First-principles data

CaNb3O6 (Immm), Cl substituting for O (site 3 of 3), on 1 of 24 sublattice sites; DFT-PBEsol; substitution energy E_sub 4.26 eV
AuCoS2 (P63/mmc); DFT-r2SCAN; harmonic average of the effective mass of holes over crystal directions 0.868 m_e
ScPd6Sn2 (P-62m), (10-10)-oriented surface, 19.4 Å thick; DFT-r2SCAN; surface formation energy 1.22 J/m²
SiTe (Cmc21), nanosheet, 1 ML; rev-vdW-DF2; energy of cleavage 0.37 J/m²